Simulation summary

We ran PBEsol on the close-packed B-type step (triangular microfacet) on the (111) surface of cubic platinum (space group Fm-3m, #225) (obtained from the unreconstructed stepped (221) surface with single-layer steps and 8.0 Å terraces) (remark: the same calculation in r2SCAN+rVV10 missed its lab check) and found that its energy to form one repeat length of step edge is 354 meV and its formation energy per unit length of step edge is 127.7 meV/Å.
When the step along [1-10] on the (110) surface of Cu (space group Fm-3m) (unreconstructed, one layer high, from the vicinal (7 7 -1) surface with terraces 12.5 Å wide) is calculated with r2SCAN+rVV10 on rescaled PBEsol geometries (remark: this method missed its lab check; not converged with the slab's thickness or the k-mesh), the energy to form one repeat length of step edge is 18 meV and the formation energy per unit length of step edge is 7.1 meV/Å.
We ran LDA on rescaled PBEsol geometries on the B step (close-packed, with a triangular microfacet) on the (111) surface of Ni (space group Fm-3m) (unreconstructed, one layer high, from the vicinal (221) surface with terraces 7.1 Å wide) (remark: the same calculation in r2SCAN+rVV10 missed its lab check) and found that its energy to form one repeat length of step edge is 447 meV and its formation energy per unit length of step edge is 184.6 meV/Å.
We ran PBEsol on the [-12-10]-oriented step edge, as found on vicinal surfaces inclined toward (0001), on the (10-11) face of hexagonal cobalt metal (space group P6_3/mmc, #194) ((20-23) vicinal slab, no reconstruction, step height 1 layer, terrace width 10.0 Å, short first interlayer spacing on the terrace, lowest-energy step-edge termination (PBEsol), minimum coordination number 7 at Co) (remark: the same calculation in r2SCAN+rVV10 missed its lab check; depends on the convention for the terraces' area, here their perpendicular projection) and found that its energy to form one repeat length of step edge is 258 meV and its formation energy per unit length of step edge is 105.3 meV/Å.
We ran RPBE on rescaled PBEsol geometries on the surface step with line direction [001] on the (110) plane of cubic iridium (space group Fm-3m, #225) (obtained from the unreconstructed stepped (210) surface with single-layer steps and 4.1 Å terraces) (remark: the same calculation in r2SCAN+rVV10 missed its lab check) and found that its energy to form one repeat length of step edge is 324 meV and its formation energy per unit length of step edge is 83.3 meV/Å.
When the [0-11]-oriented step edge, as found on vicinal surfaces inclined toward (100), on the (211) face of cubic wolfram (space group Im-3m, #229) (obtained from the unreconstructed stepped (12 5 5) surface with single-layer steps and 15.5 Å terraces) is calculated with r2SCAN+rVV10 on rescaled PBEsol geometries (remark: this method missed its lab check; run without spin, though a magnetic state lies lower; depends on the convention for the terraces' area, here their perpendicular projection), the energy to form one repeat length of step edge is 739 meV and the formation energy per unit length of step edge is 164.9 meV/Å.